Simulation summary

RPBE//rev-vdW-DF2 predicts that H2* on NiSi2(111) (Si-terminated) with 13.0 Ni per nm² pre-adsorbed (lateral cell area: 1.15 nm²) (remark: the same calculation in rev-vdW-DF2 missed its lab check on clean surfaces; it binds differently on the clean surface) has a change in adsorption energy relative to the clean surface (positive = weaker binding) of -0.32 eV.
HSE06 on r2SCAN geometries predicts that the recoil ejection of AlF from the surface of F/H-terminated AlN(10-10) surface, with one F atop every topmost Al and one H atop every topmost N (COM kick to AlF along the outward normal, 3 Al-N bonds to slab, group's Al at depth 1.56 Å from topmost atom, A_cell = 0.93 nm², T = 0 K) (remark: not checked against measurements) has an unrelaxed removal energy of neutral AlF (all atoms fixed) of 9.20 eV.
RPBE//r2SCAN+rVV10 gives the etch step (*Ge)(*Si)GeCl2 + HCl(g) → (*Ge)GeCl3 + *SiH (HCl breaking the Ge-Si back bond; once the site has reacted with 1 HCl) on Cl/Si0.5Ge0.5(100)-(2×1) at a coverage of one Cl on each dimer atom (at the Ge (initially Cl 2.17/2.18 Å, Si 2.41 Å, Ge 2.45 Å) where the 2.41 Å bond breaks, 1.22 nm² cell area) (remark: not checked against measurements; includes the strain of a crowded layer; one random arrangement of the alloy) an E_ads of the reactant (negative if bound) of 0.07 eV and an E_rxn (product minus isolated reactants) of 0.27 eV.
harmonic transition-state theory on optB88-vdW//rev-vdW-DF2 gives the reaction MoCp(CO)2(NO)* → MoCp(CO)(NO)* + CO* on Mo(110) precovered with 6.8 O per nm² (1.75 nm² cell) (remark: the same calculation in rev-vdW-DF2 missed its lab check on clean surfaces' barriers; an adsorbed state may be short-lived; the barrier may be too high, as the path starts above the reactants' lowest state; may be too fast, as any rise to the separated fragments isn't counted) a log10 of the forward rate coefficient in s⁻¹ at 200 °C of 3.7, a log10 of the forward rate coefficient in s⁻¹ at 300 °C of 5.4 and a log10 of the forward rate coefficient in s⁻¹ at 400 °C of 6.6.
r²SCAN predicts that an O atom (bonded to 2 In and 1 Ga at 1.88 to 2.10 Å) in amorphous indium gallium zinc oxide with an atomic ratio of In:Ga:Zn = 3:2:1 (quenched, defect-free, sample ID 8) (remark: such values missed their lab check; a learned potential made the glass) has a nuclear quadrupole coupling constant C_Q of ¹⁷O of 3.77 MHz and an EFG asymmetry parameter η of 0.56.
PBEsol ΔSCF on r2SCAN+rVV10 geometries gives an N atom (in C8H25N4Zr; bonded to H, 2 C and Zr) of reacted Zr(NMe2)4 (turned into C8H25N4Zr (with H from the slab, on O)) on β-Si3N4(0001) with 6.0 OH and 6.0 NH per nm² (coverage 0.67 per nm²) (remark: not checked against measurements; the surface is metastable, as it has a lower form; other products may be lower) a N 1s CLS (reference: N coordinated to 2 C and 1 Zr in a free Zr(NMe2)4 molecule) of 2.86 eV.
r²SCAN gives interfacial Pd in the Ru(0001)/β-Si3N4(0001) coincidence-lattice supercell (substitutional solute on the Ru sublattice at 0.9 Å from the interfacial plane, 1.58 nm² per solute, 25:3 supercell matching, rotation 30°, in-plane strain in Si3N4 of 2.6% and 2.6%) (remark: not checked against measurements; an idealized interface, with no sites tried inside the Si3N4) an E_seg vs. substitutional solute in bulk Ru (E_seg < 0: segregation favored) of -0.43 eV.
LDA gives the anatase polymorph of TiO2 with 1 La and 1 V incorporated substitutionally at Ti sites for every 16 formula units (energetically most favorable arrangement found, stress-free cell (P1), referred to ideal anatase axes with a ≤ b, mechanically clamped single-domain response at 0 K) (remark: the same calculation in r2SCAN+rVV10 missed its lab check; the cell is polar, so this may be a frozen ferroelectric's response) a smallest eigenvalue of the static dielectric tensor of 27.7, an intermediate principal component of the diagonalized static dielectric tensor of 40.7 and a largest principal static dielectric constant of 115.
r2SCAN+rVV10 gives the reaction Sn(NH2)2* + 2 F* → Sn vacancy + SnF2(NH2)2(g) at a top Sn atom (originally bonded to 5 O and 1 F) on fluorinated rutile SnO2(110) surface with F coverage of 9.3 nm⁻² (A = 1.29 nm² per surface cell) (remark: not checked against measurements; a state may be metastable; sensitive to the slab's thickness) a ΔE_des of the etch product of 4.22 eV.
r2SCAN on r2SCAN+rVV10 geometries predicts that a surface Cu atom (bonded to 7 Cu, and to N of the adsorbate; 0.1 Å above the adsorbate-free surface's top heavy atom; one of 2 alike) beside the adsorbed product of the step SiMe3(NMe2) → SiMe3* + NMe2* on bare Cu(110) surface (θ = 0.93 nm⁻²) (remark: the product may have lower forms) has a Bader charge on Cu in the ground state of 0.23 e and a Bader charge of Cu with the core hole (hole charge included) of 0.70 e.
PBE0-D3(BJ)/SMD//B3LYP-D4 gives the aqueous cleavage of the Sc-O bond of ScCl2(H2O)-OSc(OH)2(H2O) (a cluster model of Sc2O3) by F⁻ (3 further explicit waters, etchant at 1 mol/L, a path on which the metal first binds the new group) (remark: this method missed its lab check; the change with temperature is unreliable; another path, with a much lower barrier, may be taken instead; the metal has fewer neighbors than in many solids, so may react far more easily than its film; the metal may hold too few waters; ωB97M-V's barriers on metals are below measured ones; forms with a further bridge, which can be much lower, were left out) a decadic logarithm of the Eyring–Polanyi rate per bond in s⁻¹ at 80 °C with etchant at 1 mol dm⁻³ of 6.3.
RPBE//rev-vdW-DF2 predicts that the reaction SiF2CH3* → CH3* + SiF2* on Ni/Si-terminated NiSi(010) (axes b < a < c) (remark: not checked against measurements) has a reaction energy for separately adsorbed reactants and products of -0.24 eV.